First-principles data

With RPBE, we obtain for HfZrSiGeO8 in I-4m2 (remark: doubtful: it includes the strain energy of another functional's geometry) a formation energy of -2.7 eV/atom.
Calculations on MgCd2Zn3O6 in R3 with DFT-PBEsol yield a formation energy of -1.5 eV/atom.
Calculations on a nanosheet of HfZr$_{2}$TiS$_{8}$ with DFT-PBEsol yield a formation energy of -1.5 eV/atom.
Calculations on TaSe$_{2}$ in P6$_{3}$/mmc, No. 194 with DFT (r2SCAN) (remark: doubtful: it includes the strain energy of another functional's geometry) yield a formation energy of -0.9 eV/atom.
Calculations on NaBiS2 in I41/amd with SevenNet-l3i5 (machine-learned potential) yield a formation energy of -0.7 eV/atom.
Calculations on MnS$_{2}$ in P$\bar{1}$, No. 2 with r2SCAN+D3(BJ) yield a formation energy of -0.6 eV/atom. When MnS2 (Pa-3) is measured, the formation enthalpy is -225.71 kJ/mol (298 K).
With SevenNet-0+D3(BJ) (machine-learned potential), we obtain for a nanosheet of HfSnS$_{2}$Se$_{2}$ in P2/m, No. 10 (number of layers: 1) a formation energy of -0.9 eV/atom.
Calculations on Li$_{6}$SbAs in Amm2, No. 38 with AM05 yield a formation energy of -0.6 eV/atom.
Calculations on SnPtS$_{2}$Se$_{2}$ in P2/m, No. 10 with DFT (LDA) (remark: doubtful: it includes the strain energy of another functional's geometry) yield a formation energy of -0.5 eV/atom.
Calculations on NbWMo2S8 in P-6m2 with DFT (r2SCAN) (remark: doubtful: it includes the strain energy of another functional's geometry) yield a formation energy of -1.0 eV/atom.
With SevenNet-l3i5 (machine-learned potential), we obtain for MgZnScAl3O8 in R3m a formation energy of -2.8 eV/atom.
Calculations on CdZnAl2Ga2O8 in Imm2 with DFT-PBEsol yield a formation energy of -2.2 eV/atom.